crystal; space group; system; theory; remark; result
ordered Ga₀.₅Al₀.₅P; P4̄m2, No. 115; on the lattice of GaAlAs2; PBEsol; without LO-TO splitting; highest zone-center phonon frequency 376 cm-1
Ba2 Ni3 P4; Ibam, No. 72; -; PBE; -; net magnetic moment 0.0 μB/atom